Computed values

crystal & space group & theory & N(E) within ~0.2 eV of EF [states/eV per atom] & Fermi velocity averaged over the Fermi surface [10⁵ m/s] \\
\hline
tetragonal Au1 Mg1 Ru1 Zr1 & P4mm & TM & 0.546 & 4.144 \\